We ran r2SCAN meta-GGA on HfCrSi (Pnma) and found that its magnetic moment per atom is 0.0 Bohr magnetons per atom.
When CrPd9Te2 (P4/mmm) is calculated with r2SCAN meta-GGA, the magnetic moment per atom is 0.0 Bohr magnetons per atom.
We ran r2SCAN+U on Li2RaMnV2O8 (P-3) and found that its magnetic moment per atom is 0.0 Bohr magnetons per atom.
We ran r2SCAN meta-GGA on CrFe14Si (Cmmm) and found that its magnetic moment per atom is 2.1 Bohr magnetons per atom.
We ran r2SCAN+U on CsFeBP2O8(OH) (P21/c) and found that its magnetic moment per atom is 0.0 Bohr magnetons per atom.
When Cu2MnInS4 (I-42m) is calculated with r2SCAN meta-GGA, the magnetic moment per atom is 0.5 Bohr magnetons per atom.
We ran r2SCAN meta-GGA on Sr3Ag2Fe2O5Se2 (I4/mmm) and found that its magnetic moment per atom is 0.0 Bohr magnetons per atom.
When Sc3ZrNi (C2/m) is calculated with r2SCAN meta-GGA, the magnetic moment per atom is 0.1 Bohr magnetons per atom.
We ran r2SCAN meta-GGA on Ta8O13(SO4)8 (R-3) and found that its magnetic moment per atom is 0.0 Bohr magnetons per atom.
When TaCrSi4 (C2/m) is calculated with r2SCAN meta-GGA, the magnetic moment per atom is 0.0 Bohr magnetons per atom.
We ran r2SCAN+U+rVV10 on Tl2HgMnCl6 (C2/m) and found that its magnetic moment per atom is 0.0 Bohr magnetons per atom.
When MnRh5Pd2 (I4/mmm) is calculated with r2SCAN meta-GGA, the magnetic moment per atom is 0.0 Bohr magnetons per atom.